First-principles data

LuBiO2 (R-3m, rhombohedral) by MACE-MPA-0 (machine-learned potential) (remark: without LO-TO splitting) -> highest zone-center phonon frequency 547 cm⁻¹
Rb2CdCl2Br2 (I4/mmm, tetragonal) by PET-OMAD-S (machine-learned potential) (remark: without LO-TO splitting) -> highest zone-center phonon frequency 239 cm⁻¹
La6BiSe5 (C2/m) by PET-OMAD-S (machine-learned potential) (remark: without LO-TO splitting) -> highest zone-center phonon frequency 192 cm⁻¹
Mg2La8In (C2/m, monoclinic) by PET-OMat-S (machine-learned potential) (remark: without LO-TO splitting) -> highest zone-center phonon frequency 197 cm⁻¹
ordered Cs0.5Li0.5I (P4/nmm, tetragonal) by PBEsol (remark: without LO-TO splitting) -> highest zone-center phonon frequency 330 cm⁻¹
La5GaSe4 (I4/m) by PBEsol (remark: without LO-TO splitting) -> highest zone-center phonon frequency 176 cm⁻¹
In3Al2P5 (C2/m) by PET-MAD-S 1.6 (machine-learned potential) (remark: without LO-TO splitting) -> highest zone-center phonon frequency 299 cm⁻¹
CaCuBi (P4/nmm, tetragonal) by SevenNet-l3i5 (machine-learned potential) (remark: without LO-TO splitting) -> highest zone-center phonon frequency 158 cm⁻¹
MgNi6Ga8 (R-3, rhombohedral) by SevenNet-l3i5 (machine-learned potential) (remark: without LO-TO splitting) -> highest zone-center phonon frequency 324 cm⁻¹
Rb2LiIrH6 (P-3m1) by PET-OMat-S+D3(BJ) (machine-learned potential) (remark: without LO-TO splitting) -> highest zone-center phonon frequency 1959 cm⁻¹
CaMg5Pt6 (Cmmm, orthorhombic) by PBEsol (remark: without LO-TO splitting) -> highest zone-center phonon frequency 320 cm⁻¹
BaPdAgZn (R3m) by MACE-MPA-0 (machine-learned potential) (remark: without LO-TO splitting) -> highest zone-center phonon frequency 148 cm⁻¹
Ta4Co5 (I4/mmm, tetragonal) by EAM (force field) (remark: without LO-TO splitting) -> highest zone-center phonon frequency 254 cm⁻¹
Sr2SiF8 (C2/m) by PBEsol (remark: without LO-TO splitting) -> highest zone-center phonon frequency 796 cm⁻¹
InBiS2 (C2/m, monoclinic) by SevenNet-l3i5 (machine-learned potential) (remark: without LO-TO splitting) -> highest zone-center phonon frequency 343 cm⁻¹
Pd2Ag7 (P-31m, trigonal) by EAM (force field) (remark: without LO-TO splitting) -> highest zone-center phonon frequency 167 cm⁻¹
ordered InSe0.75S0.25 (P2/m, monoclinic) by rVV10 (remark: without LO-TO splitting) -> highest zone-center phonon frequency 258 cm⁻¹
Pt2AuSn4 (R-3m, rhombohedral) by PBEsol (remark: without LO-TO splitting) -> highest zone-center phonon frequency 171 cm⁻¹
Y6In3O2 (I4/mmm, tetragonal) by PBEsol (remark: without LO-TO splitting) -> highest zone-center phonon frequency 327 cm⁻¹
Fe5Al2 (R-3m, rhombohedral) by MEAM (force field) (remark: without LO-TO splitting) -> highest zone-center phonon frequency 350 cm⁻¹
WPt3Cu2 (P4/mmm, tetragonal) by PET-OMAD-S (machine-learned potential) (remark: without LO-TO splitting) -> highest zone-center phonon frequency 223 cm⁻¹
HfTiNbPd (P4mm) by PBEsol (remark: without LO-TO splitting) -> highest zone-center phonon frequency 248 cm⁻¹
MgCdZn2Te4 (P3m1) by PBEsol (remark: without LO-TO splitting) -> highest zone-center phonon frequency 274 cm⁻¹
Zr2PdAl2 (P4/mbm) by EAM (force field) (remark: without LO-TO splitting) -> highest zone-center phonon frequency 330 cm⁻¹
Sc4IrCu2Zn (R-3m) by MACE-MPA-0 (machine-learned potential) (remark: without LO-TO splitting) -> highest zone-center phonon frequency 203 cm⁻¹
Ca2LaCu (P4mm) by PET-MAD-S 1.6 (machine-learned potential) (remark: without LO-TO splitting) -> highest zone-center phonon frequency 161 cm⁻¹
ZrIn2Al (I4/mmm) by PET-OMat-S (machine-learned potential) (remark: without LO-TO splitting) -> highest zone-center phonon frequency 258 cm⁻¹
TiNbV (P4/nmm, tetragonal) by PBEsol (remark: without LO-TO splitting) -> highest zone-center phonon frequency 261 cm⁻¹
LaAu3As2 (P-1, triclinic) by PBEsol (remark: without LO-TO splitting) -> highest zone-center phonon frequency 203 cm⁻¹
Mo3MnGa2C2 (P3m1, trigonal) by PBEsol (remark: without LO-TO splitting) -> highest zone-center phonon frequency 662 cm⁻¹
TiV2Ir (Ama2) by PBEsol (remark: without LO-TO splitting) -> highest zone-center phonon frequency 366 cm⁻¹
ZrTa3Ga2 (Fmm2, orthorhombic) by PBEsol (remark: without LO-TO splitting) -> highest zone-center phonon frequency 299 cm⁻¹